## barium uranium plutonium oxide (Ba₄UPu₃O₁₂) [P1̄, no. 2]
r2SCAN+U results
per-atom electron population of the occupied Ba(5p) states: 5.9
centroid of the occupied Ba 5p PDOS (E_VBM = 0): -13.43 eV
per-atom electron population of the occupied U(6d) states: 1.6
centroid of the occupied U 6d PDOS (E_VBM = 0): -5.13 eV
per-atom electron population of the occupied U(5f) states: 2.6
centroid of the occupied U 5f PDOS (E_VBM = 0): -2.80 eV